Q: What does DD-PBE0 + transition-state theory with r²SCAN prefactors give for an O vacancy occupied by a single H atom in amorphous In-Ga-Zn-O (In:Ga:Zn = 4:2:3) (mean of the values at the individual sites) (remark: a learned potential made the glass; not checked against measurements; in r2SCAN it would probably ionise first at some sites)?
A: The log10(k/s⁻¹) of the lowest-barrier metal-to-metal H hop at 100 °C, q = +1 is -10.9, the log10(k/s⁻¹) of the lowest-barrier metal-to-metal H hop at 250 °C, q = +1 is -4.0 and the log10(k/s⁻¹) of the lowest-barrier metal-to-metal H hop at 400 °C, q = +1 is -0.2.